r2SCAN with HSE06 band edges run on cubic ordered In0.125Ga0.875As in F-43m, Pr atom occupying an In lattice site, in the growth that favours it most finished: charge-state +2 formation energy (EF at the VB maximum) = 3.09 eV, charge-state 0 formation energy (EF at the VB maximum) = 2.68 eV
HSE06 run on Ga4Y2Sr6O15 in C2, no. 5, F_{O}, Wyckoff position 4c at (0.07, 0.64, 0.69) finished: E(1+/1-) - E_VBM = 4.19 eV, E_CBM - E(1+/1-) = 1.04 eV
r2SCAN with HSE06 band edges run on Sr2Al2O5 in Ima2, Mg on Al's site, site 4a at 0 0 0.5 (remark: further charges may be stable; Its formation energy is below zero at every Fermi level, so either the crystal takes up this defect in bulk, or a competing phase that would limit it isn't listed) finished: no-phonon line energy for electron trapping by the defect in charge state 0 = 3.41 eV, Franck–Condon relaxation energy on electron trapping by the 0 charge state = 1.29 eV, average vibrational quantum for electron capture by a centre of charge 0 = 65 meV, classical electron capture barrier for charge state 0 = 0.88 eV, PL peak position for radiative electron capture by the 0 charge state = 2.12 eV, 300 K emission peak width (FWHM) for capture of a CBM electron by the 0 charge state = 0.74 eV
r2SCAN+rVV10 with HSE06 band edges run on Li2Ba2SbAs in P-6m2, O on Sb's site, in the growth that favours it most finished: charge-state +1 formation energy (EF at the VB maximum) = 0.85 eV
HSE06 run on AuBaSF in Cmme, no. 67, Au_{Ba} (remark: further charges may be stable) finished: E(1-/2-) - E_VBM = 2.18 eV, E_CBM - E(1-/2-) = 0.17 eV
r²SCAN run on (10-10) Zn5Ca surface in P6/mmm, no. 191, terminated by a half-occupied layer of Zn over CaZn finished: electron work function = 3.76 eV
HSE06 run on (10-12) Al3YCl12 surface in P3_112, no. 151, terminated by Cl over 2 Cl, from the bulk band edges finished: IP = 9.03 eV
r2SCAN+U run on ZnV1.5Cr0.5O4 in I41/a, random alloy finished: mean abs. μ_spin in Cr spheres = 2.42 μ_B, mean abs. μ_spin in V spheres = 1.50 μ_B